Computed values

| crystal | symmetry | case | functional | remark | ordinary low-field Hall coefficient RH for B ∥ a at 295 K (negative for electrons) [×10⁻¹⁰ m³/C] | ordinary weak-field Hall coefficient at 295 K with the field along the c axis (negative for electron-like carriers) [×10⁻¹⁰ m³/C] | ordinary Hall coefficient R0 in the weak-field limit at 295 K, averaged over directions (negative for electron-like carriers) [×10⁻¹⁰ m³/C] |
|---|---|---|---|---|---|---|---|
| CaHgPb | P63/mmc | r2SCAN lattice parameters and atomic positions | LAK + Boltzmann transport with a constant mean free path | the same calculation in r2SCAN missed its lab check | -2.42 | -8.51 | -4.45 |